Simulation summary

Al4GaN3As2 (P1) by HSE06 hybrid DFT → energy of mixing from Ga5N3As2 and Al5N3As2 in the C2 structure 16.42 meV/atom